Calculated properties

Crystal & Space group & Case & Functional & Result \\
\hline
Fe₅Ir & Cmmm & - & PBEsol & electronic density of states near the Fermi level (within about 0.2 eV) 0.924 states/eV per atom; spin polarization around the Fermi energy 22.27 %; maximum site-projected spin moment 2.535 Bohr magnetons \\
Ti₂TaSb(110) surface & P4/mmm & 7.3 Å thin film & SOGGA & electronic density of states near the Fermi level (within about 0.2 eV) 1.212 states/eV per atom \\